First-principles data

crystal  case  theory  remark  ⟨ICOHP⟩ of Cl–Ta bonds, added Cl bound to 3 Ta [eV]  ICOBI-derived mean bond order of Cl–Ta bonds formed by added Cl having 3 Ta in the first coordination shell
Ta(110) slab, initially bare, with Cl surface coverage of 1.1 atoms per square nanometre  simulation cell with a 0.92 nm² cross-section parallel to the surface  r²SCAN+rVV10  from a provisional projection  -2.42  0.33